Simulation summary

compound & symmetry & case & theory & result & experiment \\
\hline
AlB$_{4}$As$_{5}$ & Imm2 & - & DFT-r2SCAN & mass density 4.807 g/cc; average nearest-neighbour interatomic distance 2.116 angstrom; cell length a 3.488 angstrom; unit cell dimension b 17.66 angstrom; lattice constant c 4.988 angstrom; mean first-shell distance at the As site 2.107 angstrom & - \\
Zr-Ti-Co-Cu compound Zr$_{2}$TiCo$_{3}$Cu$_{6}$ & Cmmm & - & DFT-r2SCAN & mass density 8.427 g/cc; average nearest-neighbour interatomic distance 2.472 angstrom; cell length a 8.211 angstrom; unit cell dimension b 15.03 angstrom; lattice constant c 5.034 angstrom & - \\
Mn-Fe-Ni compound Mn$_{4}$Fe$_{3}$Ni & I4/mmm & - & DFT-PBEsol & mass density 8.478 g/cc; average nearest-neighbour interatomic distance 2.410 angstrom; cell length a 3.954 angstrom; lattice constant c 11.18 angstrom; ⟨d$_{NN}$⟩ (Fe site, 8-fold coordination) 2.416 angstrom & - \\
Mg$_{4}$Zn$_{2}$Se$_{5}$Te & P3m1 & - & DFT-r2SCAN & mass density 3.981 g/cc; average nearest-neighbour interatomic distance 2.548 angstrom; cell length a 4.185 angstrom; lattice constant c 20.64 angstrom; ⟨d$_{NN}$⟩ (Mg site, 4-fold coordination) 2.590 angstrom & - \\
SiNbO4 & I-4m2 & - & DFT-r2SCAN & mass density 4.698 g/cc; average nearest-neighbour interatomic distance 1.815 angstrom; cell length a 3.661 angstrom; lattice constant c 9.755 angstrom; ⟨d$_{NN}$⟩ (Si site, 6-fold coordination) 1.816 angstrom & - \\
La4SiSbSe2 & Imma & - & DFT-r2SCAN & mass density 5.844 g/cc; average nearest-neighbour interatomic distance 3.112 angstrom; cell length a 8.859 angstrom; unit cell dimension b 12.53 angstrom; lattice constant c 8.839 angstrom; ⟨d$_{NN}$⟩ (Se site, 6-fold coordination) 3.113 angstrom & - \\
cesium rubidium rhenium oxide CsRbReO$_{4}$ & I$\bar{4}$ & - & DFT-r2SCAN & mass density 3.803 g/cc; average nearest-neighbour interatomic distance 2.109 angstrom; cell length a 6.848 angstrom; lattice constant c 8.724 angstrom; ⟨d$_{NN}$⟩ (Re site, 4-fold coordination) 1.791 angstrom & - \\
ordered SrSnSe$_{0.5}$S$_{1.5}$ & I4/mmm & - & DFT-r2SCAN & mass density 4.538 g/cc; average nearest-neighbour interatomic distance 2.970 angstrom; cell length a 5.985 angstrom; lattice constant c 12.01 angstrom; ⟨d$_{NN}$⟩ (Sr site, 6-fold coordination) 2.996 angstrom & - \\
Mg2CaBN3 & P63/mmc & - & DFT-PBEsol & mass density 2.363 g/cc; average nearest-neighbour interatomic distance 1.764 angstrom; cell length a 3.826 angstrom; lattice constant c 15.69 angstrom; ⟨d$_{NN}$⟩ (Ca site, 3-fold coordination) 2.209 angstrom & - \\
Hf3Al5 & Pmmm & - & DFT-r2SCAN & mass density 7.831 g/cc; average nearest-neighbour interatomic distance 2.850 angstrom; cell length a 4.033 angstrom; unit cell dimension b 4.164 angstrom; lattice constant c 8.464 angstrom; ⟨d$_{NN}$⟩ (Al site, 12-fold coordination) 2.926 angstrom & - \\
Mg2Pb2S2TeSe & Pm & - & DFT-HSE06 & mass density 4.813 g/cc; average nearest-neighbour interatomic distance 2.588 angstrom; cell length a 6.525 angstrom; unit cell dimension b 4.404 angstrom; lattice constant c 8.809 angstrom; angle β between the conventional lattice vectors a and c 90.85 deg & - \\
calcium fluoride & Fm$\bar{3}$m & +3% (110) biaxial strain & DFT-HSE06 & mass density 3.063 g/cc; average nearest-neighbour interatomic distance 2.362 angstrom; minimum first-shell coordination distance d$_{min}$ of Ca 2.362 angstrom; first-shell Ca bond distance (max.) 2.431 angstrom; (110) out-of-plane strain -2.381 % & unstrained CaF2 (CaF2 type, Fm-3m): density = 3.18 g/cm³ \\